Calculated properties

r2SCAN with semicore states gives an In atom (bonded to 5 O at 2.06 to 2.45 Å) in low-density non-crystalline InGaZnO4 (mass density 5.24 g/cm³) (quenched sample no. 1, free of defects) (remark: such values missed their lab check, which had only other elements; a learned potential made the glass; the sign means little, as η is near 1) a quadrupole coupling C_Q of ¹¹⁵In of -248 MHz.